Simulation summary

HSE06 with spin-orbit coupling where it matters, averaged at 300 K, over all directions run on GaAl2N3 (Cm, monoclinic) finished: direction-averaged hole mass from HSE06 = 1.85 m₀
HSE06 with spin-orbit coupling where it matters, averaged at 300 K, over all directions run on In3VO7 (Cmcm, orthorhombic) finished: direction-averaged hole mass from HSE06 = 1.57 m₀